1. Hf0.75Zr0.25O2:Ca (Pca2₁, 3.12% cation-site substitution, 1.56% of O sites vacant for charge balance), zero stress, one Hf23Zr8CaO63 special quasirandom structure (SQS): r²SCAN+rVV10 (remark: not checked against measurements) orientationally averaged ε_∞ 4.75
2. tetragonal P42/nmc Hf0.5Zr0.5O2 with La substituting 3.12% of the cation sites and H substituting 1.56% of the anion sites, zero stress, one Zr16Hf15LaO63H special quasirandom structure (SQS): HSE06 hybrid DFT (remark: not checked against measurements) orientationally averaged ε_∞ 4.59
3. polar orthorhombic (Pca21) HfO2 with Sr on 3.12% of the cation sites and W on 3.12% of the cation sites, stress-free, one quasi-random Hf30SrWO64 cell: HSE06 hybrid DFT (remark: not checked against measurements) orientationally averaged ε_∞ 4.44
4. tetragonal (P42/nmc) phase of Hf0.25Zr0.75O2 doped with Ga on 12.5% of cation sites, with 3.12% of the O sites vacant for charge compensation, zero stress, one Zr21Hf7Ga4O62 special quasirandom structure (SQS): DFT (PBEsol) (remark: not checked against measurements; the tetragonal cell is distorted, and is tetragonal only on average) orientationally averaged ε_∞ 5.29
5. tetragonal (P42/nmc) Hf0.5Zr0.5O2 with Y on 12.5% of the cation sites and Mo on 6.25% of the cation sites, stress-free, one quasi-random Hf13Zr13Y4Mo2O64 cell: r2SCAN meta-GGA (remark: not checked against measurements; the tetragonal cell is distorted, and is tetragonal only on average) orientationally averaged ε_∞ 4.91
6. barium and tungsten co-doped tetragonal-phase ZrO2 (P42/nmc), at 3.12% and 3.12% of cation sites, respectively, zero stress, one Zr30BaWO64 special quasirandom structure (SQS): r²SCAN+rVV10 (remark: not checked against measurements) orientationally averaged ε_∞ 5.08
7. Pca21 Al:ZrO2 (6.25% Al on the cation sublattice, 1.56% compensating V_O on the O sublattice, dopants filling adjacent (001) cation planes in sequence), unstrained Zr30Al2O63 supercell: DFT-LDA (remark: not checked against measurements) orientationally averaged ε_∞ 5.36
8. tetragonal P42/nmc Hf0.5Zr0.5O2 with Gd substituting 12.5% of the cation sites and F substituting 6.25% of the anion sites, zero stress, one Hf14Zr14Gd4O60F4 special quasirandom structure (SQS): r2SCAN meta-GGA (remark: not checked against measurements; the tetragonal cell is distorted, and is tetragonal only on average) orientationally averaged ε_∞ 4.70
9. m-phase ZrO2 (P21/c) containing silicon at 3.12% and cerium at 3.12% of all cations, zero stress, one Zr30SiCeO64 special quasirandom structure (SQS): HSE06 hybrid DFT (remark: not checked against measurements) orientationally averaged ε_∞ 4.49
10. HfO2 in the tetragonal P42/nmc structure with Se substituted on 3.12% of the anion sites, unstrained Hf32O62Se2 supercell: HSE06 hybrid DFT (remark: not checked against measurements; the tetragonal cell is distorted, and is tetragonal only on average) orientationally averaged ε_∞ 4.55
11. Si-doped monoclinic Hf0.25Zr0.75O2 (P21/c) with 6.25% of cation sites substituted, zero stress, one Zr23Hf7Si2O64 special quasirandom structure (SQS): r2SCAN meta-GGA (remark: not checked against measurements) orientationally averaged ε_∞ 4.66
12. ZrO2:Eu (Pca2₁, 6.25% cation-site substitution, 1.56% of O sites vacant for charge balance), zero stress, one Zr30Eu2O63 special quasirandom structure (SQS): DFT (PBEsol) (remark: not checked against measurements) orientationally averaged ε_∞ 5.43
13. Mg-doped monoclinic Hf0.25Zr0.75O2 (P21/c) with Mg on 3.12% of cation sites and charge-compensating vacancies on 1.56% of O sites, zero stress, one Zr24Hf7MgO63 special quasirandom structure (SQS): r²SCAN+rVV10 (remark: not checked against measurements) orientationally averaged ε_∞ 4.74